Calculated properties

Compound  Symmetry  Case  Method  Remark  Result
Mg₂ScPd₂  #12  -  MS-B86bl  -  volume 17.9 Å³/atom
MgScSi₂  #123  at the lattice parameters of MgScGe₂  HSE  doubtful  mean Fermi velocity 7.078 10⁵ m/s
CsCuTe  #194  -  GGA-PBEsol  doubtful  static dielectric constant 11.6
LiMn2GaO4  I-42m  -  BLYP  not the ground state  volume 13.1 Å³/atom